compound	space group	case	method	remark	result
MnP-type nickel monosilicide	-	diffusion of nickel-site gallium via nickel vacancies, path: the lowest for long-range travel along one line	RPBE	a rival form or path lies close; not checked against measurements	migration volume (positive if pressure raises the barrier) 7.6 Å³; slope of the migration barrier with tensile biaxial strain in the (001) plane -58 meV/%; slope of the migration barrier with tensile strain under uniaxial stress along [100] -41 meV/%
the reaction Si(CH3)(OC(CH3)(CHC(CH3)(O)))* → acac* + SiCH3* on Co(0001)	-	acac: acetylacetonate	r2SCAN+rVV10//rev-vdW-DF2	the same calculation in rev-vdW-DF2 missed its lab check	activation barrier from the adsorbed reactant 0.68 eV
gas-phase ion-pair formation e⁻ + Y(vinyl)Cl2 → Y(vinyl)Cl⁺ + Cl⁻ + e⁻	-	-	CCSD(T)//ωB97X-D3(BJ)	not checked against measurements	thermochemical threshold energy at 0 K 7.85 eV
monoclinic hafnia	P2_1/c	tantalum substitutional on hafnium (Ta_Hf)	r2SCAN with HSE06 band edges	this method missed its lab check	highest stable charge 1 e; lowest stable charge -1 e
F interstitial in amorphous Ga-Zn-O (Ga:Zn = 5:1)	-	charge -1, as a fluoride ion, with F bonded to Ga at 1.94 Å, Ga at 2.02 Å	r²SCAN	a learned potential made the glass	highest harmonic wavenumber of the defect's atoms, with the host held 423 cm-1; Bader charge of that F -0.78 e
amorphous InGaZnO4	-	O atom (bonded to 3 In and 1 Ga; 2.28 Å from the defect) at an O vacancy (charge +2; the missing O was bonded to 3 In and 1 Ga; nearest metals Ga at 2.1 Å, In at 2.3 Å, In at 2.4 Å, In at 2.5 Å and Zn at 3.1 Å)	HSE06 on r2SCAN geometries	such values missed their lab check; a learned potential made the glass; includes a lasting rearrangement of the glass	quadrupole coupling C_Q of ¹⁷O 3.09 MHz
N at the Σ5 (310)[001] symmetric tilt grain boundary in bcc Mo	-	interstitial, 6.37 solute atoms per nm²	r²SCAN	-	shortest N-Mo distance 2.04 Å; Bader charge of the N solute -1.49 e; expansion normal to the boundary, relative to the clean one 0.15 Å
isolated Pd⁰–Os⁰ atom pair	-	lowest electronic state found, relative to the separate atoms	scalar-relativistic LDA	not checked against measurements	interaction energy (0.9 Å apart) 405.2 eV; interaction energy (1 Å apart) 243.1 eV
bare Cu(111) surface	-	reaction MoCl5 → MoCl4* + Cl* at a full inhibitor layer of butylphosphonic acid (bound by BuPO3H2 → PC4H10O3* + ½ H2; 5.4 per nm²), less one molecule per cell,, 1.48 nm² cell, gas at 10 Pa	transition-state theory on rev-vdW-DF2//r2SCAN+rVV10	not checked against measurements; each molecule is taken to wait as the bound ion; from a constrained structure, not a true saddle; the adsorbed precursor is ionized, so this holds only at about one per cell; the inhibitors move aside, over an unknown barrier; the product can fall back, so it assumes a further step that takes 1 s; the reference layer relaxed to a lower form; the top may be a constrained point on the way into the layer; with estimated vibrations	log10 of the net rate per site in s⁻¹, ignoring competing reactions (250 °C) -8.3; log10 of the net rate per site in s⁻¹, ignoring competing reactions (400 °C) -9.4; log10 of the net rate per site in s⁻¹, ignoring competing reactions (550 °C) -10.2
Ir–Cl bond breaking in IrCl* to yield Ir* and Cl* on Si-terminated IrSi(011) (crystal axes b < a < c)	-	-	harmonic transition-state theory on rev-vdW-DF2	this method missed its lab check on barriers	log10 of the forward rate constant in s⁻¹ (200 °C) 8.8; log10 of the forward rate constant in s⁻¹ (300 °C) 9.4; log10 of the forward rate constant in s⁻¹ (400 °C) 9.8; log10 of the backward rate constant in s⁻¹ (300 °C, per site at unit coverages) 10.2
AlN, layered hexagonal, buckling suppressed by constraint, Sc dopant on 33.3% of cation sites	-	clamped to the wurtzite phase's (0001) plane at -2% biaxial strain, one quasi-random Al32Sc16N48 cell	HSE06 on r2SCAN+rVV10 geometries	not checked against measurements	highest filled level relative to the wurtzite film's (aligned at the anions) 1.61 eV; lowest empty level relative to the wurtzite film's (aligned at the anions) -0.71 eV
the gas-phase dissociative electron attachment e⁻ + ZnH(NiPr2) → ZnH⁻ + NiPr2	-	-	PBE0-D3(BJ)//ωB97X-D3(BJ)	not checked against measurements	thermochemical threshold energy at 0 K 2.17 eV